DFT results

crystal  case  theory  remark  result
hydroxylated m-HfO2(-111), OH_t = 2.3 nm⁻² and OH_br = 2.3 nm⁻² (t = terminal, br = bridging)  reaction O-H* + O-Zr(NMe2)3* → (O)2Zr(NMe2)2* + HNMe2 (later ligand exchange; following O-H* + Zr(NMe2)4 → O-Zr(NMe2)3* + HNMe2; the grafted Zr is bonded to two O of the surface), surface cell area 1.31 nm²  transition-state theory on r²SCAN+rVV10  this method missed its lab check on barriers; the products lie above the transition state  log10 of k in 1/s for the activated step at a temperature of 100 °C -3.2; log10 of k in 1/s for the activated step at a temperature of 200 °C 0.0; log10 of k in 1/s for the activated step at a temperature of 300 °C 2.1; log10 of k in 1/s for the activated step at a temperature of 400 °C 3.6
amorphous SiO2 of low density  reaction Si-O + HCl → Si-Cl + H-O of one molecule with one Si-O bond, lowest found in a search over such bonds  PBE0-D3(BJ) on r²SCAN+rVV10 geometries  the same calculation in r2SCAN+rVV10 missed its lab check on reaction energies; the glass is a bond-switching model  net reaction energy E_rxn (reference: molecule in vacuum and empty glass matrix, negative values favorable) -0.32 eV